First-principles data

- NbPt$_{2}$ (space group P6/mmm, no. 191), pressurized to 12 GPa: WC density of states N(E) averaged over approximately E$_{F}$ ± 0.2 eV 1.157 states/eV per atom, Fermi-surface average of v$_{F}$ 4.348 10⁵ m/s
- SnSi4C (space group Imm2): r²SCAN density of states N(E) averaged over approximately E$_{F}$ ± 0.2 eV 0.115 states/eV per atom